InGaPSb in P3m1, Si substituting for P (next to 1 Ga and 3 In), 1 in 8
functional: DFT (PBEsol)
substitution energy E_sub: 1.04 eV

(11-20)-oriented rhombohedral B4N2AsP surface in R3m, 7.4-Å-thick slab
functional: BLYP
VBM depth below vacuum: 4.27 eV

PtPdSi in I-4m2
functional: DFT (PBE)
remark: doubtful
electronic DOS in a window of about ±0.2 eV centered on the Fermi energy: 0.441 states/eV per atom
average Fermi velocity: 6.727 10⁵ m/s

hexagonal VPBr in P63mc, freestanding sheet, 3L
functional: DFT-LDA
electronic DOS in a window of about ±0.2 eV centered on the Fermi energy: 0.972 states/eV per atom
spin polarisation in the vicinity of the Fermi level: -11.65 %
largest atomic spin magnetic moment: 0.291 μB

(110)-oriented cubic Cs3CoF6 surface in Fm-3m, 6.8-Å-thick slab
functional: SevenNet-0 (machine-learned potential)
remark: not the ground state; doubtful: the cells may differ in a second way, such as a distortion that only some of them made, so their differences needn't come from the stated change
surface energy: 0.22 J m⁻²

(100)-oriented tetragonal BiCuSeO surface in P4/nmm, 5.8-Å-thick slab
functional: PET-OMAD-S (machine-learned potential)
surface energy: 0.61 J m⁻²

orthorhombic ScHO2 in Cmc21, freestanding sheet, 2L
functional: r2SCAN+D3(BJ)
energy of cleavage: 0.93 J m⁻²

tetragonal AlAs in I-4m2, Se_As, (001)-oriented, in-plane biaxial strain of -1%, 1 of 27 sites doped
functional: PBEsol+D3(BJ)
remark: doubtful: it includes the strain energy of another functional's geometry
substitution energy E_sub: 0.18 eV

orthorhombic In4PSb3 in Pmm2, Va_In^{×} (next to 4 Sb), 32-atom cell, chemical potentials of the pure elements
functional: PET-OMat-S (machine-learned potential)
defect formation energy: 2.08 eV

rhombohedral In2PSb in R3m
functional: DFT (PBEsol)
remark: doubtful: it includes the strain energy of another functional's geometry
E_form: -0.09 eV per atom

α-quartz GeO2 in P3221, (0001) surface, 7.6 Å film
functional: r2SCAN+D3(BJ)
VBM depth below vacuum: 8.64 eV

tetragonal HfO2 in P42/nmc, Va_O^{×}, 24-atom simulation cell
functional: DFT (PBE)
greatest distance moved by any host atom: 0.081 Å

tetragonal LuSi2NbO8 in I-4m2, Fe_Si (site 1 of 2), 1-in-6 replacement
functional: DFT (PBEsol)
substitution energy E_sub: 5.98 eV

(110)-oriented B2 NiAl surface, 14.2-Å-thick slab
functional: SevenNet-0 (machine-learned potential)
surface energy: 1.07 J m⁻²

(11-20)-oriented trigonal GeSi2 surface in P3m1, slab thickness 5.9 Å, H-passivated
functional: HSE06@PBE
EA: 3.00 eV

rhombohedral Mg3ZnO4 in R-3m
functional: DFT-LDA
theoretical widest gap in the density of states around EF: 3.516 eV
theoretical E_LUMO − E_HOMO: 3.516 eV

BaCuGaP2 in I-4m2, Cd substituting for Ga, 1 in 5
functional: DFT (PBE)
lattice constant a: 4.001 Å
c-axis length: 13.31 Å
mean distance between the dopant and its 4 nearest neighbours: 2.629 Å
change in average atomic volume: 1.871 %

tetragonal CuZn2InSe4 in I-42m, Va_Cu^{×}, 32-atom cell, chemical potentials of the pure elements
functional: PW91
remark: doubtful: it includes the strain energy of another functional's geometry
defect formation energy: 0.51 eV

orthorhombic ZrTiN2 in Cmmm, Va_Zr^{×} (site 1 of 2), 32-atom simulation cell
functional: SCAN
electronic DOS in a window of about ±0.4 eV centered on the Fermi energy: 0.361 states/eV per atom

tetragonal MgLuIn3Ga3 in P-4m2, Va_Mg^{×}, 32-atom cell, chemical potentials of the pure elements
functional: DFT (PBEsol)
remark: doubtful
defect formation energy: 0.51 eV

trigonal LiSbTe2 in P-3m1
functional: DFT (PBEsol)
average volume per atom: 27.4 Å3/atom

(001)-oriented MoSi2-type CuZr2 surface, 16.6-Å-thick slab
functional: DFT (PBEsol)
surface energy: 2.31 J m⁻²

LaYO3 in P3m1, neutral O vacancy (12-fold site), 30-atom cell, from the pure elements
functional: DFT (r2SCAN)
defect formation energy: 6.76 eV

monoclinic BiSb3Se2Te4 in Cm, Va_Sb^{×} (site 1 of 3), 30-atom cell, chemical potentials of the pure elements
functional: SevenNet-l3i5+D3(BJ) (machine-learned potential)
defect formation energy: 1.05 eV